Computed values

clean (1̄11) surface of monoclinic HfO₂, ordered monolayer of the thiol C4H10S (R-SH → RS* + H*, R = butyl, H* on a surface anion), molecular coverage 4.58 nm⁻², 2 per periodic cell; BEEF-vdW on rev-vdW-DF2 geometries (remark: not checked against measurements; protons moved, so the layer isn't quite the equation's product); SAM formation energy per molecule vs the unfunctionalized surface and gas-phase precursor (negative if exothermic): -0.93 eV
dissociation of adsorbed SiOH into adsorbed OH and Si on Mo(111); r²SCAN+rVV10//rev-vdW-DF2 (remark: not checked against measurements); energy of reaction with all species adsorbed separately: -0.56 eV
gas-phase reaction Al(acac)I2 → Al(CH3C(O)CHC(CH2)O)I + HI, acac: acetylacetonate; optB88-vdW//PBE0-D3(BJ) (remark: not checked against measurements); ΔH_298K of reaction: 263.1 kJ/mol
diamond cubic silicon (space group Fd3̄m), Zn at an interstitial site (Znᵢ), at the global minimum of its migration energy profile; HSE (remark: the same calculation in r2SCAN missed its lab check); isotropic elastic dipole in charge state 0 (positive for lattice expansion): 6.3 eV
4H-polytype SiC, (0001̄) surface with bilayer steps, remaining dangling bonds terminated by H, reaction GeH4(g) → GeH3* + H* (dissociative adsorption) at two neighbouring atoms of a step's edge (bare Si and bare Si), surface supercell of 2.62 nm²; r²SCAN+rVV10 (remark: its electronic state is in doubt); Bader partial charge of the reacting germanium atom at the transition state: 1.21 e; Bader partial charge of the reacting hydrogen atom at the transition state: -0.30 e
bare m-ZrO₂(1̄11) surface, Si atom (in C3H9Si; bonded to 3 C, and to O of the surface) of reacted SiMe3(NHSiMe3) (split into C3H9Si (on O) and C3H10NSi (on Zr)), surface coverage 0.75 nm⁻²; HSE06 ΔSCF on r²SCAN+rVV10 geometries (remark: not checked against measurements; other products may be lower); core-level Si 2p3/2 binding-energy shift (relative to Si bonded to N and 3 C in gaseous SiMe3(NHSiMe3)): -0.02 eV
reaction Al(CH3CH(CH2)CH3)2(EtCp)* → Al(CH3CH(CH2)CH3)(EtCp)* + CH3CH(CH2)CH3* on Al-terminated RuAl(100); rev-vdW-DF2 (remark: this method puts whole depositions too far uphill); energy of reaction with all species adsorbed separately: -0.02 eV
wurtzite-type AlN with strontium substituted on 12.5% and germanium on 12.5% of the cation sites, stress-free, Al₃₆Sr₆Ge₆N₄₈ SQS supercell, one configuration; DFT-LDA (remark: the same calculation in r2SCAN+rVV10 missed its lab check); ε_xx^∞ (x ⊥ c): 5.12; electronic contribution-only relative permittivity ε_∞,33, 3 ∥ c: 5.21
the aqueous cleavage of the Si-O bond of Si(CH3)3-OSi(OH)3 (a cluster model of a silylated oxide or low-k film) by H2F3⁻, 3 further explicit waters, etchant at 1 mol/L, direct path with no adduct; r²SCAN-D4/SMD//B3LYP-D4 (remark: this method missed its lab check); Gibbs free energy of the reactant complex relative to the separated reactants at 25 °C: 0.6 kJ/mol; ΔG(25 °C) for separated reactants → TS (Si–O cleavage with Si–F formation and 2 H transfers): 73.5 kJ/mol; Gibbs energy ΔG of the post-reactive complex relative to the reactants at infinite separation (25 °C): 0.8 kJ/mol
process HCl + SiF(NH₂)₂(NHSiH₃) → SiH₃(NH₂) + SiFCl(NH₂)₂ in the aqueous phase, 1 M undissociated species in pure water, implicit solvent only; LC-ωPBE-D3(BJ)/SMD//B3LYP-D4 (remark: checked against only a few measurements); ΔG_rxn at 25 °C: -30.8 kJ/mol
an O vacancy with added 2 H near the interface of orthorhombic Hf0.5Zr0.5O2(100) on amorphous SiO2, 0.3 Å into the orthorhombic Hf0.5Zr0.5O2 from interface 1; TASK (remark: one site in one model; the passivant doesn't stay bonded at the defect; the same calculation in HSE06 missed its lab check); E_t − E_V (+4/+2, o-Hf₀.₅Zr₀.₅O₂): 2.03 eV
reaction Al(CH3CH(CH2)CH3)(CH2CHCH2)* → Al(CH3CH(CH2)CH3)* + CH2CHCH2* on Al/Ni-terminated NiAl(110); r²SCAN+rVV10//rev-vdW-DF2 (remark: the same calculation in rev-vdW-DF2 missed its lab check; no saddle was found on the path); maximum energy along the proposed reaction path, relative to the adsorbed reactant: 0.11 eV